According to DFT-r2SCAN, O at a vacancy of Ni near Ni on Al's site in trigonal Ni-Al compound Ni2Al3 [P-3m1] (replacing one 1a Al atom) (remark: it's magnetic in only some functionals) has a displacement of the O atom from the nearest ideal Ni lattice site of 1.14 angstrom.